Simulation summary

We ran HSEsol on Mn4LiCo7Si4 in Immm (near pair) and found that its mean density of states in a window of roughly ±0.4 eV centred on E_F is 0.229 states/eV per atom, its electron spin polarization in an energy window around E_F is 28.76 %, its net spin magnetisation per cell is 42.27 μB and its highest spin moment of any atom is 3.640 μB.
We ran vdW-DF-cx on CdI2-type zirconium(IV) telluride and found that its mean density of states in a window of roughly ±0.4 eV centred on E_F is 0.306 states/eV per atom.
When Al substituting for Sn (10-fold site) in Pt2Sn3 in P63/mmc (16.7% Al) is calculated with r²SCAN, the mean density of states in a window of roughly ±0.4 eV centred on E_F is 0.279 states/eV per atom.
We ran r²SCAN+SOC on CaYNi2As2 in P-3m1 and found that its mean density of states in a window of roughly ±0.4 eV centred on E_F is 0.491 states/eV per atom.
When Co at the Pd position in BaLaPd2Ga2 in P-3m1 (1 in every 8 substituted) is calculated with PBEsol, the mean density of states in a window of roughly ±0.4 eV centred on E_F is 0.780 states/eV per atom.
We ran WC on a neutral H interstitial in CaPdIn in P31m (27-atom cell) and found that its mean density of states in a window of roughly ±0.4 eV centred on E_F is 0.506 states/eV per atom.
We ran HSE06 on Rh6CuAl5 in C2/m and found that its mean density of states in a window of roughly ±0.4 eV centred on E_F is 0.199 states/eV per atom.
We ran rMS-RPBEl on Ta at the Ti position (next to 6 Ga, 2 Ti and 4 Zn) in Ti5Zn2Ga5 in C2/m (Ta doping level: 20%) and found that its mean density of states in a window of roughly ±0.4 eV centred on E_F is 0.535 states/eV per atom.
When Ga at the Pt position (site 3 of 4) in TiPt4Pd3Si8 in Pm (1 in every 8 substituted) is calculated with r²SCAN, the mean density of states in a window of roughly ±0.4 eV centred on E_F is 0.343 states/eV per atom.
We ran r²SCAN on a neutral vacant Al site in Zr3Co2PdAl3 in P31m (periodic cell with 27 atoms) and found that its mean density of states in a window of roughly ±0.4 eV centred on E_F is 0.612 states/eV per atom.
We ran rev-vdW-DF2 on Cd at the Mg position in MgRhPdZn in F-43m (1 in every 8 substituted) and found that its mean density of states in a window of roughly ±0.4 eV centred on E_F is 0.307 states/eV per atom.
We ran HSE06 on ordered AgGe0.5Si0.5Te2 in Fmm2 and found that its mean density of states in a window of roughly ±0.4 eV centred on E_F is 0.024 states/eV per atom, its Hill-averaged shear modulus G_H is 13.83 GPa, its VRH Young's modulus is 36.69 GPa and its Voigt-Reuss-Hill Poisson ratio ν_VRH is 0.327.